r2SCAN+rVV10 run on initially clean Au(100) after adsorption of 0.7 Br atoms per nm², surface area of 1.34 nm² per cell (remark: from a provisional projection) finished: ICOHP(Br-Au), mean for added Br bonded to 2 Au = -1.47 eV, average Br–Au ICOBI of added Br atoms coordinated to 2 Au = 0.25